Calculated properties

## Ta$_{3}$WC$_{3}$ (space group R3m), neutral interstitial oxygen atom, pure-element reservoirs, 28-atom supercell
DFT (r2SCAN) results
ΔE$_{f}$: -2.9 eV

## Y5Ru2Au (space group Fmmm), neutral Ru vacancy (site 1 of 2), 32-atom cell, from the pure elements
r²SCAN+SOC results
remark: doubtful: it includes the strain energy of another functional's geometry
ΔE$_{f}$: 1.2 eV

## Li$_{2}$CdGeS$_{4}$ (space group Pmn2$_{1}$), neutral missing cadmium atom, pure-element reservoirs, 32-atom supercell
DFT (r2SCAN) results
ΔE$_{f}$: 4.7 eV

## BaMnZnF$_{6}$ (space group P312), neutral interstitial xenon atom, pure-element reservoirs, 27-atom supercell
hybrid DFT (HSE06) results
remark: doubtful: it includes the strain energy of another functional's geometry
ΔE$_{f}$: 2.9 eV

## Pt$_{7}$Ag$_{5}$ (space group P2/m), neutral platinum on the silver site (next to 8 Ag and 4 Pt), Pt-rich limit, 24-atom supercell
r²SCAN+SOC results
remark: doubtful: it includes the strain energy of another functional's geometry
ΔE$_{f}$: 0.2 eV

## LaAl$_{4}$ (space group I4/mmm), neutral missing aluminum atom (4-fold site), La-rich limit, 25-atom supercell
r²SCAN+rVV10 results
ΔE$_{f}$: 0.1 eV

## Y$_{3}$Rh$_{3}$In$_{2}$ (space group P6$_{3}$/mcm), neutral indium on the rhodium site, pure-element reservoirs, 32-atom supercell
hybrid DFT (HSE06) results
remark: doubtful: it includes the strain energy of another functional's geometry
ΔE$_{f}$: 1.6 eV

## Mg$_{3}$Hf$_{2}$TaN$_{6}$ (space group C2/m), neutral missing magnesium atom (site 2 of 2), pure-element reservoirs, 36-atom supercell
hybrid DFT (HSE06) results
remark: doubtful: it includes the strain energy of another functional's geometry
ΔE$_{f}$: 1.8 eV

## CsCdZn$_{3}$As$_{3}$ (space group Pmm2), neutral missing zinc atom (site 3 of 3), pure-element reservoirs, 32-atom supercell
hybrid DFT (HSE06) results
remark: doubtful: it includes the strain energy of another functional's geometry
ΔE$_{f}$: 1.8 eV

## V$_{5}$P$_{3}$ (space group P6$_{3}$/mcm), neutral missing vanadium atom (15-fold site), P-rich limit, 32-atom supercell
DFT (r2SCAN) results
ΔE$_{f}$: 0.3 eV

## CsCrTe$_{2}$ (space group R3m), neutral missing tellurium atom (site 1 of 2), pure-element reservoirs, 28-atom supercell
DFT (PBEsol) results
ΔE$_{f}$: 2.4 eV

## Mg$_{2}$Cd$_{3}$ZnSe$_{6}$ (space group Cm), neutral missing magnesium atom (site 1 of 2), pure-element reservoirs, 36-atom supercell
DFT (r2SCAN) results
ΔE$_{f}$: 5.4 eV

## TaRuFeAl (space group F$\bar{4}$3m), neutral iron on the tantalum site, pure-element reservoirs, 32-atom supercell
DFT (LDA) results
remark: doubtful: it includes the strain energy of another functional's geometry
ΔE$_{f}$: 2.1 eV

## Sr$_{2}$LaCu$_{9}$ (space group C2/m), neutral lanthanum on the strontium site, pure-element reservoirs, 36-atom supercell
SevenNet-0 (machine-learned potential) results
ΔE$_{f}$: -0.3 eV

## W$_{2}$Cr$_{2}$CN$_{3}$ (space group P$\bar{6}$m2), neutral native carbon interstitial, pure-element reservoirs, 32-atom supercell
LAK results
remark: doubtful: it includes the strain energy of another functional's geometry
ΔE$_{f}$: 3.8 eV

## VCoPt$_{14}$ (space group P4/mmm), neutral interstitial boron atom, pure-element reservoirs, 32-atom supercell
BEEF-vdW results
remark: doubtful: it includes the strain energy of another functional's geometry
ΔE$_{f}$: 0.3 eV

## HfZrC (space group P3m1), neutral Zr vacancy, 27-atom cell, from the pure elements
MACE-MPA-0 (machine-learned potential) results
ΔE$_{f}$: 4.3 eV

## Pd$_{5}$Ag$_{4}$ (space group I4/mmm), neutral missing palladium atom (next to 6 Ag and 6 Pd), Ag-rich limit, 27-atom supercell
DFT (PBEsol) results
ΔE$_{f}$: 1.3 eV

## La$_{3}$Rh$_{2}$PtSn$_{3}$ (space group P31m), neutral missing tin atom, pure-element reservoirs, 27-atom supercell
rSCAN results
remark: doubtful: it includes the strain energy of another functional's geometry
ΔE$_{f}$: 2.2 eV

## Ca$_{3}$Ni$_{2}$Zn$_{2}$Sb$_{4}$ (space group P$\bar{3}$m1), neutral missing nickel atom, pure-element reservoirs, 33-atom supercell
PET-OMat-S (machine-learned potential) results
ΔE$_{f}$: 0.2 eV

## Na2TiF6 (space group P-31m), neutral Na interstitial, 27-atom cell, from the pure elements
r²SCAN+D3(BJ)-ATM results
ΔE$_{f}$: -1.2 eV

## Rb$_{2}$ZrBr$_{6}$ (space group I4/m), neutral missing bromine atom (5-fold site), pure-element reservoirs, 36-atom supercell
r²SCAN+rVV10 results
ΔE$_{f}$: 3.6 eV

## Ba$_{2}$Ta$_{5}$O$_{9}$ (space group P4/mmm), neutral missing barium atom, pure-element reservoirs, 32-atom supercell
MACE-MPA-0 (machine-learned potential) results
ΔE$_{f}$: 2.2 eV

## CaYPd$_{5}$Si$_{2}$ (space group P4/mmm), neutral missing palladium atom (12-fold site), pure-element reservoirs, 36-atom supercell
DFT (PBEsol) results
ΔE$_{f}$: 1.8 eV

## Hf6In2N (space group Fm-3m), neutral In vacancy, 36-atom cell, from the pure elements
DFT (PBEsol) results
ΔE$_{f}$: 4.0 eV

## Pd$_{2}$AuSnSb (space group P3m1), neutral gold on the antimony site, pure-element reservoirs, 30-atom supercell
hybrid DFT (HSE06) results
remark: doubtful: it includes the strain energy of another functional's geometry
ΔE$_{f}$: 0.3 eV

## RbLi2F3 (space group I4/mmm), neutral F vacancy (4-fold site), 30-atom cell, from the pure elements
revTPSS results
remark: doubtful: it includes the strain energy of another functional's geometry
ΔE$_{f}$: 6.6 eV

## Hf$_{2}$Mn$_{3}$Fe (space group R$\bar{3}$m), neutral manganese on the iron site, pure-element reservoirs, 24-atom supercell
MACE-MPA-0 (machine-learned potential) results
ΔE$_{f}$: 0.1 eV

## ordered SnS$_{1.2}$Se$_{0.8}$ (space group P3m1), neutral missing tin atom (site 2 of 5), pure-element reservoirs, 45-atom supercell
rVV10 results
ΔE$_{f}$: 2.3 eV

## Nb$_{3}$V$_{2}$CN$_{4}$ (space group P3m1), neutral niobium on the vanadium site (next to 3 C and 3 N), pure-element reservoirs, 40-atom supercell
hybrid DFT (HSE06) results
remark: doubtful: it includes the strain energy of another functional's geometry
ΔE$_{f}$: -0.3 eV

## Rb2KTlI4 (space group P2/m), neutral Tl vacancy, 32-atom cell, from the pure elements
DFT (r2SCAN) results
ΔE$_{f}$: 2.5 eV

## BaAg$_{6}$In$_{6}$ (space group C2/m), neutral barium on the indium site (site 1 of 3), pure-element reservoirs, 26-atom supercell
hybrid DFT (HSE06) results
remark: doubtful: it includes the strain energy of another functional's geometry
ΔE$_{f}$: 0.9 eV